First-principles data

A free-standing 0.57 nm thick (001) film of TaP (space group I41md) (4 atomic layers, unlike faces with the top one Ta-terminated, with 9 O atoms/nm² adsorbed in an ordered layer on the top face) was studied in RPBE on rescaled r2SCAN geometries (remark: not checked against measurements), where its [E(slab + n O) − E(slab) − (n/2) E(O₂)]/n without ZPE equals -4.33 eV.

Within DFT (PBEsol), an unsupported (0001) film with a thickness of 1.19 nm, made of cobalt (space group P6₃/mmc) (6 atomic layers thick, top surface covered by an ordered oxygen overlayer at 9.6 atoms nm⁻²) (remark: not checked against measurements) is found to have a [E(slab + n O) − E(slab) − (n/2) E(O₂)]/n without ZPE of -2.52 eV.